Simulation summary

Crystal  Symmetry  Theory  Result
Ga2Al2P3Sb  R3m  B3LYP  theoretical energy gap 1.21 eV
monoclinic cobalt boride Co5B2  C2/c  vdW-DF  average DOS within approximately ±0.4 eV of the Fermi level 1.042 states/eV per atom; spin polarization around the Fermi energy -54.20 %; maximum local spin moment 1.127 μB